First-principles data

Formula	Symmetry	Case	Functional	Calculated bandgap energy [eV]
CdNi3O4	#223	-	revTPSS	0.00
CaY2Se4 (110)	#74	thickness t = 8.7 Å	HSE06	2.53